Calculated properties

| compound | symmetry | case | method | remark | E_form [eV] |
|---|---|---|---|---|---|
| VNi2Al | P4/mmm | neutral aluminum on the nickel site, 32-atom supercell, referenced to the pure elements | r2SCAN | - | 0.76 |
| Ti5P3 | P63/mcm | neutral P vacancy, 32-atom cell, P-rich | r2SCAN | - | 4.18 |
| Ca2Zn3Ga4Sn | P-4m2 | neutral interstitial carbon atom, 30-atom supercell, referenced to the pure elements | HSE06 | doubtful: it includes the strain energy of another functional's geometry | 2.97 |
| filled skutterudite ThRu4P12 | - | neutral phosphorus on the ruthenium site, 34-atom supercell, referenced to the pure elements | PET-MAD-S 1.6+D3(BJ) (machine-learned potential) | - | 3.45 |
| YAu2Al3 | P6/mmm | neutral gold interstitial, 54-atom supercell, referenced to the pure elements | r2SCAN+SOC | - | -0.11 |
| NpAsS | P4/nmm | neutral sulfur on the arsenic site, 24-atom supercell, referenced to the pure elements | HSE06 | doubtful: it includes the strain energy of another functional's geometry | -0.74 |
| In5P4As | C2/m | neutral interstitial oxygen atom, 30-atom supercell, referenced to the pure elements | SevenNet-0 (machine-learned potential) | - | -1.59 |
| MgSn2O3 | Pmmn | neutral O vacancy (2-fold site), 24-atom cell, from the pure elements | r2SCAN+D3(BJ) | - | 5.29 |
| Hg4SiSe6 | Cc | neutral Si vacancy, 44-atom cell, from the pure elements | vdW-DF-cx | doubtful: it includes the strain energy of another functional's geometry | 3.21 |
| CoNi3Cu2Al6 | Amm2 | neutral copper on the nickel site (site 1 of 3), 24-atom supercell, referenced to the pure elements | r2SCAN | doubtful: the cells may be in different spin or electronic states, so their differences needn't come from the stated change | 0.69 |
| La2ScPt4Al3 | P-4m2 | neutral Pt vacancy (site 3 of 3), 30-atom cell, from the pure elements | rev-vdW-DF2 | doubtful: it includes the strain energy of another functional's geometry | 3.31 |
| PtNi2Sn4 | R-3m | neutral Sn interstitial, 28-atom cell, from the pure elements | r2SCAN | - | 2.56 |
| Ti5In2Sb | I4/mmm | neutral Sb-on-Ti antisite (next to 4 In, 2 Sb and 6 Ti), 32-atom cell, from the pure elements | SevenNet-0 (machine-learned potential) | - | 0.67 |
| Hf4C3Sb | P6_3/mmc | neutral interstitial hydrogen atom, 48-atom supercell, referenced to the pure elements | HSE06 | doubtful: it includes the strain energy of another functional's geometry | 0.84 |
| Pt3Ag2 | P1 | neutral missing silver atom (site 2 of 4), 30-atom supercell, Pt-rich conditions | r2SCAN+SOC | doubtful: it includes the strain energy of another functional's geometry | 1.11 |
| Ta2Nb4Si5 | C2/c | neutral missing niobium atom (16-fold site), 44-atom supercell, referenced to the pure elements | SOGGA | doubtful: it includes the strain energy of another functional's geometry | 3.55 |
| LiTl2SbCl6 | C2/m | neutral missing thallium atom, 30-atom supercell, referenced to the pure elements | r2SCAN+rVV10 | doubtful: it includes the strain energy of another functional's geometry | 2.55 |
| RbLi2SbSe4 | I-42m | neutral interstitial krypton atom, 64-atom supercell, referenced to the pure elements | HSE06 | doubtful: it includes the strain energy of another functional's geometry | 1.53 |
| Hf2TiRh2NiAl3 | Amm2 | neutral aluminum on the rhodium site, 27-atom supercell, referenced to the pure elements | PBEsol | - | 1.27 |
| LiYMo3O8 | P3m1 | neutral missing molybdenum atom, 26-atom supercell, referenced to the pure elements | HSE06 | - | 4.43 |
| ZrTi3CrC5 | R3m | neutral C vacancy (site 1 of 5), 40-atom cell, from the pure elements | PET-OMat-S (machine-learned potential) | doubtful: the cells may differ in a second way, such as a distortion that only some of them made, so their differences needn't come from the stated change | 0.60 |
| Cd3Zn4Te7 | R3m | neutral Cd vacancy (site 3 of 3), 42-atom cell, from the pure elements | LDA | doubtful: it includes the strain energy of another functional's geometry | 2.39 |
| ZrPtPdIn | F-43m | neutral Pd vacancy, 32-atom cell, from the pure elements | r2SCAN | - | 0.85 |
| AgCu2BiF8 | I422 | neutral silver interstitial, 24-atom supercell, referenced to the pure elements | SCAN+rVV10 | doubtful: it includes the strain energy of another functional's geometry | 1.67 |